| Formula | Symmetry | System | Method | Result |
|---|---|---|---|---|
| tetragonal LiInI | I4/mmm, #139 | - | r²SCAN+rVV10 | minimum plasma energy over polarizations 0.00 eV; planar-surface α_s 37 %; negative of the ratio of the real to the imaginary part of the permittivity at 633 nm 0.08; reflectance at 633 nm 62 %; polarization contrast in reflectance at 633 nm 23 points; luminous transmittance in daylight (10 nm film) 56 % |
| orthorhombic La2MgCu2 | Cmmm, #65 | wavelength: 633, thickness: 10 | r²SCAN | minimum plasma energy over polarizations 3.22 eV; reflectance at 633 nm 61 %; negative of the ratio of the real to the imaginary part of the permittivity at 633 nm 0.55; color coordinate L* 80; CIE a* -1; b* 10 |
| 3R-TaS2 | R3m, #160 | - | r²SCAN | minimum plasma energy over polarizations 0.55 eV; planar-surface α_s 70 %; negative of the ratio of the real to the imaginary part of the permittivity at 1550 nm 0.88; reflectance at 1550 nm 71 %; polarization contrast in reflectance at 1550 nm 51 points; intermediate-to-maximum principal plasma frequency ratio 1 |
| SbI2F6 | Fmmm | - | r²SCAN | minimum plasma energy over polarizations 0.23 eV; planar-surface α_s 64 %; negative of the ratio of the real to the imaginary part of the permittivity at 633 nm 2.53; reflectance at 633 nm 37 %; polarization contrast in reflectance at 633 nm 88 points |
| tetragonal Sc2TiN3 | I4/mmm, #139 | - | r²SCAN | minimum plasma energy over polarizations 4.96 eV; planar-surface α_s 55 %; negative of the ratio of the real to the imaginary part of the permittivity at 633 nm 0.00; reflectance at 633 nm 12 %; luminous transmittance in daylight (10 nm film) 70 %; polarization contrast in reflectance at 633 nm 1 points |
| tetragonal SrPtN | P4/mmm, #123 | wavelength: 633, thickness: 10 | GGA-PBE | minimum plasma energy over polarizations 1.88 eV; width of the transparency window above the lowest plasmon 0.00 eV; reflectance at 633 nm 47 %; negative of the ratio of the real to the imaginary part of the permittivity at 633 nm 0.00; color coordinate L* 75; CIE a* -3 |
| Rb3Cl2 | R-3m | wavelength: 532, thickness: 10 | r²SCAN | minimum plasma energy over polarizations 0.03 eV; intermediate-to-maximum principal plasma frequency ratio 1; width of the transparency window above the lowest plasmon 5.30 eV; reflectance at 532 nm 28 %; negative of the ratio of the real to the imaginary part of the permittivity at 532 nm 0.00; color coordinate L* 52 |
| orthorhombic CsKAu | Pnma, #62 | wavelength: 633, thickness: 10 | r²SCAN | minimum plasma energy over polarizations 1.91 eV; width of the transparency window above the lowest plasmon 0.00 eV; reflectance at 633 nm 49 %; negative of the ratio of the real to the imaginary part of the permittivity at 633 nm 0.70; color coordinate L* 65; CIE a* 15 |
| cubic PdAsS | P213, #198 | wavelength: 633, thickness: 10 | GGA-PBEsol | minimum plasma energy over polarizations 3.14 eV; reflectance at 633 nm 47 %; negative of the ratio of the real to the imaginary part of the permittivity at 633 nm 0.00; color coordinate L* 70; CIE a* 5; b* -6 |
| rhombohedral Li2C6I | R3m, #160 | - | r²SCAN+rVV10 | minimum plasma energy over polarizations 0.29 eV; planar-surface α_s 48 %; negative of the ratio of the real to the imaginary part of the permittivity at 633 nm 1.67; reflectance at 633 nm 63 % |
| orthorhombic Cu2Te2I | Immm, #71 | wavelength: 1500, thickness: 10 | r²SCAN+rVV10 | minimum plasma energy over polarizations 0.71 eV; reflectance at 1500 nm 70 %; negative of the ratio of the real to the imaginary part of the permittivity at 1500 nm 2.67; color coordinate L* 70; CIE a* -6; b* 16 |
| tetragonal Na2SrPdBi4 | P4/nmm, #129 | wavelength: 633, thickness: 10 | r²SCAN+rVV10 | minimum plasma energy over polarizations 1.82 eV; width of the transparency window above the lowest plasmon 0.00 eV; reflectance at 633 nm 70 %; negative of the ratio of the real to the imaginary part of the permittivity at 633 nm 2.40; color coordinate L* 83; CIE a* -3 |
| tetragonal BaPt2P2 | I4/mmm, #139 | wavelength: 633, thickness: 10 | GGA-PBEsol | minimum plasma energy over polarizations 3.80 eV; reflectance at 633 nm 30 %; negative of the ratio of the real to the imaginary part of the permittivity at 633 nm 0.00; color coordinate L* 62; CIE a* -2; b* 2 |
| hexagonal BiTaSe2 | P-6m2, #187 | wavelength: 633, thickness: 10 | r²SCAN+rVV10 | minimum plasma energy over polarizations 1.79 eV; reflectance at 633 nm 38 %; negative of the ratio of the real to the imaginary part of the permittivity at 633 nm 0.00; color coordinate L* 65; CIE a* 7; b* -10 |
| Li2Pt3Al6 | P-3m1 | wavelength: 633, thickness: 10 | GGA-PBEsol | minimum plasma energy over polarizations 5.58 eV; width of the transparency window above the lowest plasmon 0.00 eV; reflectance at 633 nm 84 %; negative of the ratio of the real to the imaginary part of the permittivity at 633 nm 3.41; color coordinate L* 77; CIE a* 29 |
| orthorhombic Rb3Au7 | Cmmm, #65 | - | r²SCAN | minimum plasma energy over polarizations 2.51 eV; planar-surface α_s 56 %; negative of the ratio of the real to the imaginary part of the permittivity at 555 nm 0.00; reflectance at 555 nm 33 %; luminous transmittance in daylight (10 nm film) 42 %; polarization contrast in reflectance at 555 nm 26 points |